Simulation summary

orthorhombic ordered Ag5Si0.5Ge0.5 (No. 44) by WC → D(E) averaged from about 0.4 eV below to about 0.4 eV above EF 0.325 states/eV per atom
orthorhombic Ca3MgSr2Ba6 (No. 44), +1.5% [100] uniaxial strain by PET-MAD-S 1.6 (machine-learned potential) → lowest zone-center optical phonon frequency (negative if imaginary) 19.70 1/cm
Ru6Ge2Si (P-6), on the lattice of Pd6Ge2Si by HSEsol → D(E) averaged from about 0.2 eV below to about 0.2 eV above EF 0.550 states/eV per atom
cubic GaAg3 (No. 221) by WC → calculated Eg 0.0 eV
orthorhombic Ag2Pt5Pd (No. 71), -1.6% [001] uniaxial strain by EAM (force field) → lowest zone-center optical phonon frequency (negative if imaginary) 67.02 1/cm
monoclinic Bi3Rb2CsTe2SSe3 (No. 8) by DFT (r2SCAN) → highest zone-center phonon frequency of the computed cell 211.9 1/cm, alloy formation enthalpy from the Cm parent compounds Cs3Bi3Te2SSe3 and Rb3Bi3Te2SSe3 2.381 meV atom⁻¹
trigonal Zn5HgS3Se3 (No. 156) by hybrid DFT (HSE06) (remark: without LO-TO splitting) → highest-frequency Γ mode without LO–TO splitting 330 1/cm
OsNi5 (Cmmm) by DFT (LDA) → D(E) averaged from about 0.2 eV below to about 0.2 eV above EF 1.398 states/eV per atom
monoclinic As2Se3 (arsenic triselenide) (No. 12), +3% uniaxial deformation along [100], cell otherwise fixed by rVV10 → lowest zone-center optical phonon frequency (negative if imaginary) 44.11 1/cm
tetragonal ZrBaN2 (No. 122) by DFT-PBEsol → C33 74.98 GPa, C44 37.16 GPa, Poisson's ratio (Voigt–Reuss–Hill average) 0.353, longitudinal sound velocity vl (polycrystalline) 4.661 km/s, transverse acoustic velocity vT in polycrystalline form 2.220 km/s, Debye temperature derived from elastic moduli 279.3 K
trigonal WSrF6 (No. 149) by DFT (LDA) (remark: without LO-TO splitting) → highest-frequency Γ mode without LO–TO splitting 646 1/cm
orthorhombic Al3Zn (No. 65) by hybrid DFT (HSE06) (remark: without LO-TO splitting) → highest-frequency Γ mode without LO–TO splitting 336 1/cm
trigonal Ga4NP3 (No. 156) by DFT (LDA) → volume 18 Å³ per atom
trigonal IrRbS2 (No. 164), in the unit cell of KIrS2 by DD-r²SCANH → calculated smallest valence-to-conduction band gap at the same k-point 2.613 eV
stannite Cu2HgSiTe4 (I-42m) by DFT (r2SCAN) (remark: without LO-TO splitting) → highest-frequency Γ mode without LO–TO splitting 350 1/cm
orthorhombic Hf4SrBa3O12 (No. 38), +1.2% (001) biaxial strain by HSE12 → calculated smallest valence-to-conduction band gap at the same k-point 5.820 eV